r2SCAN on HSE06 geometries gives interstitial Re in diamond cubic Si in Fd-3m (charge 0, spin 1/2, about D2 symmetry, nucleus: Si with 4 Si at 2.35 to 2.36 Å, 4.5 Å from the atom with the most spin, mean of 4 alike, the lower in isotropic coupling's size of 2 such) (remark: sensitive to the k-mesh) a spin density integrated over the atom's Voronoi cell of 0.005 electrons.
r2SCAN+rVV10 predicts that the reaction SiH2(NEt2)2 → C8H21N2Si* + H* (by C-H scission; SiH2(NEt2)2 = bis(diethylamino)silane) on bare Mo(110) (1.12 nm² cell) (remark: this method missed its lab check on barriers) has a TS energy relative to separated reactants of -2.95 eV.
RPBE//rev-vdW-DF2 gives the reaction CH2CHCH* → C2H2* + CH2* on Si-terminated IrSi(011) (axes b < a < c) an activation energy (Ea) relative to the adsorbed reactant state of 1.59 eV.
r2SCAN+rVV10 gives the reaction O-H* + SiMe3(NHSiMe3) → O-SiMe2(NHSiMe3)* + CH4 (first ligand exchange) on α-cristobalite SiO2(101) with 4.9 single silanols per nm² (1.63 nm² cell) (remark: charges from the smooth valence density) a Bader charge on the reacting O atom in the transition state of -1.53 e, a Bader charge on the reacting H atom in the transition state of 0.31 e, a Bader charge on the reacting Si atom in the transition state of 2.87 e and a Bader charge on the reacting C atom in the transition state of -0.52 e.
r2SCAN+rVV10//rev-vdW-DF2 gives solid GeBr4 (molecular crystal, space group P21/c, 4 formula units per primitive cell) (remark: the same calculation in rev-vdW-DF2 missed its lab check on differences between like compounds) a static-lattice sublimation energy of 61.7 kJ mol⁻¹ and a molar sublimation enthalpy Δ_subH_m(298 K) of 56.7 kJ mol⁻¹.
r2SCAN-D4//ωB97X-D3(BJ) gives the gas-phase dissociative ionization e⁻ + Zr(MeCp)2Me(OMe) → Zr(MeCp)2(OMe)⁺ + CH3 + 2 e⁻ (remark: not checked against measurements) a thermodynamic threshold (T = 0 K) of 7.77 eV.
rev-vdW-DF2 predicts that Al(N(CH3)2)2(dmap) adsorbed on Al/Ni-terminated NiAl(110) (dmap: 1-dimethylamino-2-propoxide) has a ZPE change on adsorption of 0.06 eV, a total net Bader charge summed over the adsorbate atoms of -0.40 e, a work function shift on adsorption at 1 adsorbate per 1.64 nm² of -1.14 eV and a highest unscaled harmonic adsorbate frequency ω_max of 3043 cm^-1.
scalar-relativistic Hartree-Fock gives the Se + Y system (two neutral atoms in free space) (lowest-lying state found, measured from the free-atom dissociation limit) (remark: not checked against measurements) an interaction potential at an internuclear distance of 1.3 Å of 54.07 eV, an interaction potential at an internuclear distance of 1.4 Å of 36.70 eV, an interaction potential at an internuclear distance of 1.5 Å of 25.00 eV, an interaction potential at an internuclear distance of 1.6 Å of 16.21 eV, an interaction potential at an internuclear distance of 1.8 Å of 5.303 eV and an interaction potential at an internuclear distance of 2 Å of -0.051 eV.
LAK on r2SCAN geometries predicts that an In atom (neighbours O at 2.12, 2.12, 2.16, 2.20 and 2.20 Å; nearest metal Zn at 2.98 Å; 5.64 Å from the defect) at an O vacancy holding one H (charge 0; as H on metal; the missing O was bonded to 2 Ga and 1 Zn; nearest metals Zn at 1.7 Å, Ga at 1.7 Å, Ga at 2.7 Å, Ga at 3.6 Å and In at 3.8 Å) in low-density a-InGaZnO4 model with ρ = 4.75 g·cm⁻³ (remark: not checked against measurements; a learned potential made the glass; it may ionize in a larger cell; the isotropic part lacks core polarization; this form is never the stable one in HSE06) has a ¹¹⁵In hyperfine tensor average (Axx + Ayy + Azz)/3 of 348 MHz, a smallest-magnitude principal value of the ¹¹⁵In hyperfine tensor of 331 MHz, a principal value of A(¹¹⁵In) with the second-largest magnitude of 332 MHz and a principal value of A(¹¹⁵In) with the largest magnitude of 379 MHz.
LAK on r2SCAN geometries gives a Zn atom (neighbours O at 1.97, 2.02 and 2.03 Å; nearest metal Zn at 2.79 Å; 1.73 Å from the defect) with the most spin in its sphere at an O vacancy (charge +1; the missing O was bonded to 1 In and 2 Zn; nearest metals Zn at 1.7 Å, Zn at 2.0 Å, In at 2.4 Å, In at 3.4 Å and Zn at 3.6 Å) in amorphous indium-zinc oxide (1:1 In:Zn) (remark: not checked against measurements; a learned potential made the glass; the structure isn't a minimum in HSE06; it may ionize in a larger cell; the isotropic part lacks core polarization; this form is never the stable one in HSE06) a ⁶⁷Zn isotropic hyperfine parameter A_iso of 382 MHz, a smallest-magnitude principal value of the ⁶⁷Zn hyperfine tensor of 371 MHz, a principal ⁶⁷Zn HFCC (middle in magnitude) of 371 MHz and a ⁶⁷Zn hyperfine coupling Azz (largest-magnitude principal value) of 403 MHz.
CCSD(T)//ωB97X-D3(BJ) predicts that the MoF3 + F⁻ channel of DEA to gaseous MoF4 (remark: not checked against measurements) has a thermodynamic threshold (T = 0 K) of 1.11 eV.
DFT (r2SCAN) gives the complex formed by the H interstitial and substitutional N on the O site in ferroelectric orthorhombic hafnium(IV) oxide (charge -2, at a 4-fold site of O, C1 symmetry, atom: the defect's H, with 3 Hf and 5 O as neighbours) an on-site force constant along the stiffest axis (all other atoms fixed) of 8.78 eV/Å², a second-largest eigenvalue of the single-atom Hessian (all other atoms frozen) of 6.07 eV/Å², a self-force constant along the softest principal axis with the rest of the lattice frozen of 4.15 eV/Å² and a decrease in harmonic zero-point energy on replacing hydrogen with deuterium of 69 meV.
ωB97M-V//ωB97X-D3(BJ) gives the gas-phase dissociation Si3Cl8⁻ → Si(SiCl3)Cl2 + SiCl3⁻ (parent molecule: octachlorotrisilane) (remark: not checked against measurements) an E_diss at 0 K of 1.80 eV.
DFT (r2SCAN) gives As_Te at the (111) intrinsic stacking fault in cadmium(II) telluride in F-43m (in the q = -1 charge state) (remark: not checked against measurements) a dopant segregation energy at the site closest to the fault plane, taken from the side of the polar fault with the lower dopant energy, negative values meaning segregation is favored of 0.026 eV and a dopant segregation energy at the most favorable site near the fault, taken from the side of the polar fault with the lower dopant energy, negative values meaning segregation is favored of 0.008 eV.
scalar-relativistic r2SCAN predicts that the As + Re system (two neutral atoms in free space) (lowest of the calculated electronic states) has a highest occupied molecular orbital (HOMO) energy at r = 0.8 Å of -4.57 eV, a highest occupied molecular orbital (HOMO) energy at r = 0.9 Å of -4.64 eV, a highest occupied molecular orbital (HOMO) energy at r = 1 Å of -4.70 eV, a highest occupied molecular orbital (HOMO) energy at r = 1.1 Å of -4.72 eV, a highest occupied molecular orbital (HOMO) energy at r = 1.2 Å of -4.62 eV and a highest occupied molecular orbital (HOMO) energy at r = 1.3 Å of -4.58 eV.
r2SCAN+rVV10 on rescaled r2SCAN geometries gives N trapped at a vacancy in Ti in P63/mmc (N next to 6 Ti) (remark: not checked against measurements; a site further from the vacancy may bind it more) an Eb of interstitial N to the vacancy (no ZPE, Eb > 0 for attraction) of -0.13 eV and a zero-point-corrected vacancy binding energy E_bind of interstitial N (ZPE from r2SCAN, positive when binding is favorable) of -0.13 eV.
scalar-relativistic CCSD(T) gives the Zr + Xe system (two neutral atoms in free space) (lowest unrestricted SCF solution located) (remark: unlike r2SCAN's) a net number of unpaired electrons at 3.25 Å of 2.
PBEsol ΔSCF on r2SCAN+rVV10 geometries gives an I atom (bonded to 3 Cu of the surface; one of 4 alike) of reacted GeI4 (split into GeI (on Cu) and 3 × I (on Cu)) on bare Cu(111) surface (adsorption density 1.14 nm⁻²) (remark: its lab check passed, but had no case like this; other products may be lower) an EB(I 3d5/2) (EF = 0, calibrated to one experimental line) of 619.39 eV.
rev-vdW-DF2 predicts that cyclo[CH2CH2CHCHCH] adsorbed on Si-terminated CoSi2(111) (remark: this method missed its lab check) has a formation energy relative to CH4(g) and H2(g) of 4.43 eV.
r2SCAN+rVV10 with PBEsol's Born charges and ε∞ predicts that perovskite SrHfO3 with 1 Y for Hf and 1 F for O in 8 formula units (lowest arrangement found, stress-free, space group P1, pseudocubic axes a ≤ b ≤ c, single domain at 0 K and fixed strain) (remark: not checked against measurements) has a secant permittivity along a between ±1 MV/cm of 29.0, a P_ind at 1 MV/cm along the less polarizable of +a and −a of 2.48 μC cm⁻², a volumetric energy density on charging to 1 MV cm⁻¹ in the dielectrically stiffer sense along a of 1.24 J/cm³, an induced polarization along the a axis at 1 MV/cm for the softer field polarity of 2.49 μC cm⁻² and a stored energy density at 1 MV/cm along a (softer field polarity) of 1.24 J/cm³.
r2SCAN-D4//ωB97X-D3(BJ) predicts that the gas-phase dissociative electron attachment e⁻ + SnMe2I → SnMeI + CH3⁻ (remark: not checked against measurements) has a thermodynamic threshold (T = 0 K) of 1.47 eV.
ωB97M(2)//PBE0-D3(BJ) predicts that the gas-phase reaction Hf(NMe2)3(O2CH) → Hf(NMe2)3 + O2CH (remark: not checked against measurements; the functionals disagree widely) has a bond dissociation enthalpy at 298 K of 575.5 kJ mol⁻¹.
PBE0-D3(BJ)//ωB97X-D3(BJ) gives the gas-phase reaction CH3CH2SH + cyclo[OSiH2OSiH2OSiH2] → CH3CH2SSiH2OSiH2OSiH2OH (second reactant: a molecular model of a siloxane ring of three Si; surface modeled: silica) (remark: not checked against measurements) an enthalpy of reaction at 298 K of 8.9 kJ mol⁻¹.
rev-vdW-DF2 predicts that Nb2F5 in Im-3m (remark: has imaginary modes; open d shells are described poorly without a U; on a k-mesh that can miss the band edges) has a computed electronic band gap of 0.12 eV.
ωB97M-V/SMD//B3LYP-D4 with 12 explicit outer waters predicts that the aqueous equilibrium [Hg(H2O)6]²⁺ + C2H4NO2⁻ ⇌ [Hg(C2H5NO2)(OH)(H2O)]⁺ + 4 H2O (ligand, in any protonation state: glycinate) (remark: this method missed its lab check; the method's mean absolute error on like measurements is 1.8 log units) has a lg K for complex formation at 25 °C of 7.4 and a standard Gibbs energy of reaction (ΔrG°) at 25 °C of -42.1 kJ mol⁻¹.
LAK on r2SCAN geometries gives an O atom (bonded to 2 In and 1 Ga; 1.72 Å from the defect) at interstitial H (charge -1; as a hydroxyl; nearest metals Zn at 2.4 Å, In at 2.5 Å, In at 2.6 Å, In at 2.9 Å and In at 3.1 Å) in amorphous In-Ga-Zn oxide (In:Ga:Zn = 5:1:3) (remark: such values missed their lab check; a learned potential made the glass; it may ionize in a larger cell; metals trap two of the electrons, and in HSE06 such forms are almost never as stable as charge +1; includes a lasting rearrangement of the glass) a NQCC C_Q for ¹⁷O of 3.50 MHz.
RPBE + defect scattering theory predicts that a vacancy on the Y sublattice in yttrium monosilicide in Cmcm (remark: not checked against measurements) has an average residual resistivity per at.% over crystal directions, dilute limit of 54.5 μΩ cm per at.%.
DFT (LDA) predicts that La-doped polar orthorhombic ZrO2 (Pca2₁) with La on 6.25% of cation sites and charge-compensating vacancies on 1.56% of O sites (single-domain (001) epitaxial film at -1% in-plane biaxial strain, single Zr30La2O63 SQS, 1 ∥ long axis, 3 ∥ polarization defined relative to the fluorite phase) (remark: not checked against measurements) has a C44 of 82 GPa, a C55 of 84 GPa and a C66 of 118 GPa.
LAK on r2SCAN geometries predicts that an In atom (neighbours O at 2.06, 2.07, 2.08, 2.13 and 2.50 Å; nearest metal Ga at 3.11 Å; 2.34 Å from the defect) at an O vacancy (charge +1; the missing O was bonded to 3 In and 1 Zn; nearest metals In at 2.0 Å, Zn at 2.1 Å, In at 2.3 Å, In at 2.3 Å and In at 3.7 Å) in amorphous multicomponent oxide with In, Ga and Zn cations in a mole ratio of 2:1:1 (remark: not checked against measurements; a learned potential made the glass; it may ionize in a larger cell; the isotropic part lacks core polarization; this form is never the stable one in HSE06) has a ¹¹⁵In hyperfine tensor average (Axx + Ayy + Azz)/3 of 245 MHz, a smallest-magnitude principal value of the ¹¹⁵In hyperfine tensor of 234 MHz, a principal value of A(¹¹⁵In) with the second-largest magnitude of 236 MHz and a principal value of A(¹¹⁵In) with the largest magnitude of 265 MHz.
RPBE//r2SCAN+rVV10 predicts that the etch step ClF3(g) → Cl (on 3 Rh) + 2 F (each on 1 Rh) + F (on 3 Rh) (ClF3 breaking its Cl-F bond) on bare Rh(111) (0.99 nm² cell) (remark: not checked against measurements; its electronic state is in doubt; r2SCAN+rVV10's magnetism here may be an artefact) has a reaction energy relative to the separated reactants of -6.12 eV.
rev-vdW-DF2//r2SCAN+rVV10 predicts that the reaction N-H* + WOCl4 → N-WCl4(OH)* on amorphous Si3N4, surface groups: 4.3 NH2/nm² + 4.3 NH/nm² (1.16 nm² surface unit cell) (remark: r2SCAN+rVV10 missed its lab check on barriers; its edge-sharing tetrahedra may be unusually reactive; one patch of a glass that a learned potential made; other bonds change too; the slab has a lower form) has a TS energy relative to separated reactants of -0.48 eV.
rev-vdW-DF2 gives the elementary step COH* + * → OH* + C* on Ru(10-11) a length of the breaking C-O bond in the transition state of 1.99 Å, a modulus of the imaginary harmonic frequency of the transition structure on a rigid slab of 292 cm^-1, a net Bader charge of the adsorbate at the transition state of -0.93 e and a ZPE correction to Ea,fwd of -0.05 eV.